Simulation summary

Ge9Si [I-4m2], +2.25% shear strain between [100] and [001] by DFT (PBEsol) (remark: without LO-TO splitting) → highest optical phonon frequency at Γ 387 cm^-1